Compound  Symmetry  System  Functional  Remark  Substitution energy E_sub [eV]
LaPSc  I4/mmm  Sc-site Y (Y_Sc), 1 in 10  hybrid DFT (HSE06)  -  0.4
Ca3OSi  Imma  Si-site Bi (Bi_Si), 1 in 8  r²SCAN+D3(BJ)-ATM  doubtful  -0.8
cubic Hf3N4  I-43d  Pt substituting for Hf, 1 in 12  hybrid DFT (HSE06)  doubtful: it includes the strain energy of another functional's geometry  7.9
kusachiite (Bi2CuO4)  -  Cu-site Pt (Pt_Cu), 1 in 4  DFT-PBEsol  not the ground state  0.3
FNa3Te  Pm-3m  Te-site S (S_Te), 1 in 8  DFT-PBEsol  -  -0.1
Co4Mn3Si  I4/mmm  Si-site As (As_Si), 1 in 4  r²SCAN+rVV10  -  0.8
AlAu  I4/mcm  Al-site Si (Si_Al), 1 in 16  PET-OMat-S (machine-learned potential)  -  0.7
PdSeY2  R-3m  Se-site Te (Te_Se), 1 in 7  DFT-PBEsol  -  0.8